{"compound": "RhTeI", "space_group": "#156", "method": "hybrid DFT (HSE06)", "computed smallest direct band-gap energy Eg,dir [eV]": 1.35}
{"compound": "KMgCrF6", "space_group": "#160", "method": "r2SCAN+U", "ρ_calc [g/cc]": 3.18}